Calculated properties

compound	case	theory	remark	result
single F-for-O substitution in an amorphous oxide with cation composition In:Ga:Zn = 1:1:4	E_F at the CBM, chemical potentials referenced to ½F2 and ½O2	HSE	a learned potential made the glass; not checked against measurements	SD of E_form over sites (charge state +1) 0.30 eV
chlorine interstitial (Cl_i) in a-In-Ga-Zn-O with In:Ga:Zn = 2:1:1	electron chemical potential at the CBM, ½Cl2 as the reservoir	DD-PBE0	a learned potential made the glass; not checked against measurements	SD of E_form over sites (charge state -1) 0.64 eV
N on O's site in amorphous In-Ga-Zn oxide (In:Ga:Zn = 1:2:1)	Fermi level at the conduction band minimum, against ½N2 and ½O2	DD-PBE0	a learned potential made the glass; not checked against measurements, and a related check on crystals missed	SD of E_form over sites (charge state +1) 0.57 eV; SD of E_form over sites (charge state -1) 0.32 eV
single Cl-for-O substitution in an amorphous oxide with cation composition In:Ga:Zn = 5:1:6	E_F at the CBM, chemical potentials referenced to ½Cl2 and ½O2	HSE06 (relaxed in HSE06)	a learned potential made the glass; not checked against measurements; some sites trap no further electrons	SD of E_form over sites (charge state +1) 0.37 eV
two H at a single O vacancy site in InGaZnO4 in the amorphous phase	E_F at the CBM, chemical potentials referenced to ½O2 and ½H2	HSE	a learned potential made the glass; not checked against measurements; some of its traps are shallow in r2SCAN, and may ionise in a larger cell	SD of E_form over sites (charge state 0) 0.46 eV
an O vacancy holding one H in amorphous In-Ga-Zn oxide (In:Ga:Zn = 3:1:1)	Fermi level at the conduction band minimum, against ½O2 and ½H2	r²SCAN	a learned potential made the glass; not checked against measurements; some of its traps are shallow in r2SCAN, and may ionise in a larger cell	SD of E_form over sites (charge state -1) 0.66 eV
an O vacancy holding one H in amorphous Ga-Zn oxide (Ga:Zn = 1:1)	Fermi level at the conduction band minimum, against ½O2 and ½H2	HISS	a learned potential made the glass; not checked against measurements; some of its traps are shallow in r2SCAN, and may ionise in a larger cell	SD of E_form over sites (charge state -1) 0.47 eV
Cl interstitial in amorphous In-Zn-O (In:Zn = 1:3)	electron chemical potential at the CBM, ½Cl2 as the reservoir	HSE	a learned potential made the glass; not checked against measurements	SD of E_form over sites (charge state -1) 0.21 eV